DFT results

Formula, Space group, Method, Result
Pd₃Au₃Cu₃InSn₂, P1̄, PBEsol, mean separation ⟨d⟩ between tin and its 12 closest neighbors 2.821 Å
Ta9SnPb2, C2/m, PBEsol, mean separation ⟨d⟩ between tin and its 12 closest neighbors 2.979 Å; mean separation ⟨d⟩ between lead and its 12 closest neighbors 2.999 Å